Computed values

| formula | space group | case | functional | electron affinity [eV] |
|---|---|---|---|---|
| rhombohedral NaNbO3 (11-20) | R3c | 8.2 Å film | DFT (LDA) | 4.5 |